Simulation summary

When a neutral native Li interstitial in lithium niobite (LiNbO2) (32-atom supercell at +1% (0001) epitaxial strain) is calculated with PBE, the largest displacement magnitude among host-lattice atoms is 0.325 angstrom.
When a neutral O interstitial in zirconium trichloride (P63/mcm) (supercell of 24 atoms) is calculated with PBE+D3(BJ), the largest displacement magnitude among host-lattice atoms is 2.054 angstrom.
We ran PBEsol on a neutral Si vacancy (next to 1 C) in Si3CGe2 (Cm) (supercell of 30 atoms) and found that its largest displacement magnitude among host-lattice atoms is 0.468 angstrom.
We ran r2SCAN+D3(BJ) on a neutral native Ga interstitial in Ga8Se5S3 (P3m1) (supercell of 48 atoms) and found that its largest displacement magnitude among host-lattice atoms is 0.290 angstrom.
When a neutral Li interstitial in NiSi3P4 (Fmm2) (32-atom supercell at +0.75% (110) epitaxial strain) is calculated with PBEsol, the largest displacement magnitude among host-lattice atoms is 0.092 angstrom.
We ran PBE on a neutral Ge interstitial in PbGe7 (P3m1) (32-atom cell) and found that its largest displacement magnitude among host-lattice atoms is 1.890 angstrom.
We ran PBE on a neutral H interstitial in GeSi2N4 (I-42d) (28-atom cell) and found that its largest displacement magnitude among host-lattice atoms is 0.233 angstrom.
When a neutral O interstitial in copper (Fm-3m) (supercell of 27 atoms) is calculated with PBE, the largest displacement magnitude among host-lattice atoms is 0.164 angstrom.